Simulation summary

formula, space group, theory, me* (DOS) [m_0], effective density of states in the conduction band at 300 K [cm^-3], E(next same-spin CB) − E(lowest CB) [eV], energy separation to the opposite-spin conduction band minimum [eV], hole effective mass [m_0], hole DOS effective mass [m_0]
Ca2TiVO6, P21/c, r2SCAN+U, 1.2, 3.2e+19, 0.00, 0.57, 5.0, 6.2